First-principles data

formula, symmetry, case, functional, remark, result
Ga4Sb3P, P-43m, -3% uniaxial strain parallel to [111], HISS, -, computed direct band gap 1.063 eV; strain energy Es 9.543 meV/atom; uniaxial tensile stress (negative in compression) -3.917 GPa
HfAlC2, P4/mmm, +2.4% uniaxial strain parallel to [001], SCAN, -, D(E) averaged from about 0.2 eV below to about 0.2 eV above EF 0.588 states/eV per atom; Fermi velocity averaged over the Fermi surface 4.521 10⁵ m/s; strain energy Es 5.243 meV/atom; uniaxial tensile stress (negative in compression) 6.551 GPa
Ba3Y4O9, R-3, -, DFT (LDA), -, V/N 16.3 Å3/atom
Al4Se3S3, Cm, +1% uniaxial strain parallel to [001], rVV10, without LO-TO splitting, ω_max(Γ) 480 cm⁻¹